Computed values

r²SCAN+D3(BJ) run on C10Br8N2 (space group P2_1/c), P = 3 GPa (remark: doubtful) finished: m_h* (harmonic average over directions) = 2.443 m0
PBEsol run on ZnAg2SiSSe3 (space group Cm), cell parameters taken from Ag2CdSiSSe3 finished: θ_D from elastic constants = 227.3 K
GLLB-SC run on ZnTe (zinc telluride) (space group P6_422) finished: conduction-band effective mass = 0.06 m0; vs lab value: ZnTe (phase not stated): electron mass 0.124 m_e (1.5 K, polaron mass)
PBEsol run on Al7Cd (space group Fm-3m) finished: mean atomic volume = 17.0 Å3/atom
HSE06 run on Ru3CoSc4C8 (space group I-42m), P = 3 GPa finished: calculated band-gap energy = 0.00 eV
rMS-RPBEl run on AgPdNb (space group I4mm) finished: mean atomic volume = 16.5 Å3/atom
HSE06 run on SrPbSn2O6 (space group I-42m) finished: lattice parameter a = 5.689 Å, unit cell dimension c = 8.237 Å, ρ_calc = 7.827 g/cm^3, average nearest-neighbour interatomic distance = 2.165 Å, shortest Sn nearest-neighbour distance = 2.051 Å, longest Sn bond length in the first coordination shell = 2.059 Å
MACE-MPA-0 (machine-learned potential) run on In5N4As (space group R3m) (remark: without LO-TO splitting) finished: maximum zone-center phonon frequency (no LO-TO splitting) = 534 cm⁻¹
PET-OMAD-S (machine-learned potential) run on Cu2BeSiS4 (space group Aem2) finished: incompressibility = 92 GPa
HSE06 run on FeScLa2O6 (space group P-6m2) finished: mean atomic volume = 18.0 Å3/atom
r2SCAN run on HFeOSe (space group Pm), under biaxial strain of -1% in the (010) plane finished: longest Fe bond length in the first coordination shell = 2.038 Å, strain component in the direction normal to (010) = 0.502 %
r²SCAN+rVV10 run on C12H4I4O2S4 (space group P-1) finished: longest H bond length in the first coordination shell = 1.082 Å
HSE06 run on AlHg2CuTe4 (space group Pmn2_1), uniaxial strain ∥ [100]: -1% finished: calculated band-gap energy = 0.94 eV
rMS-RPBEl run on ScLu3Sb4 (space group Pm-3m), uniaxial strain ∥ [111]: +3% (remark: doubtful) finished: strain energy = 5.200 meV/atom
r2SCAN run on Pd2ScSb (space group Fm-3m) finished: lattice parameter a = 6.568 Å, ρ_calc = 8.898 g/cm^3, average nearest-neighbour interatomic distance = 2.844 Å, shortest Pd nearest-neighbor distance = 2.844 Å
PBEsol run on Mg5CaAs4 (space group P-3m1), (0001) in-plane biaxial strain of +2%, no out-of-plane cell relaxation finished: m_h* (harmonic average over directions) = 0.176 m0, strain energy = 7.501 meV/atom, mean in-plane stress σ_∥ (positive = tensile) = 2.644 GPa
GFN1-xTB (tight binding) run on Pd7Ge (space group Fm-3m), under biaxial strain of -1.2% in the (001) plane finished: strain energy = 0.182 meV/atom, mean in-plane stress σ_∥ (positive = tensile) = -0.557 GPa
PBEsol run on GaRu2Sc3 (space group P4/mmm), under biaxial strain of +1% in the (001) plane finished: mean atomic volume = 16.9 Å3/atom
r2SCAN run on Co2W (space group Fd-3m), spin-unpolarized (remark: doubtful: it includes the strain energy of another functional's geometry) finished: relative energy (reference: run with ferromagnetic initial moments) = 118.5 meV per Co atom
HSE06 run on FrCsAu6Se4 (space group C2/m), +0.8% biaxial strain in the (010) plane finished: lattice parameter a = 16.30 Å, b lattice parameter = 6.380 Å, unit cell dimension c = 11.63 Å, ρ_calc = 7.307 g/cm^3, average nearest-neighbour interatomic distance = 2.691 Å, shortest Se nearest-neighbour distance = 2.439 Å
SG4 run on In2Ga3As5 (space group Imm2) finished: mean atomic volume = 24.7 Å3/atom
MACE-MPA-0 (machine-learned potential) run on Mg2Pb3Se5 (space group R-3m) finished: modulus of rigidity (Hill average) = 24.29 GPa, aggregate Young's modulus Y (VRH) = 62.69 GPa, elastic stiffness c11 = 73.91 GPa, elastic stiffness c12 = 33.33 GPa, elastic stiffness c13 = 37.93 GPa, elastic stiffness c33 = 84.75 GPa
r²SCAN+D3(BJ) run on HfTaSnS6 (space group P3m1) finished: mean atomic volume = 21.5 Å3/atom
r²SCAN+D3(BJ) run on Mo3TaSe6Te2 (space group Cm), uniaxial [100] strain of +2%, laterally clamped finished: calculated band-gap energy = 0.00 eV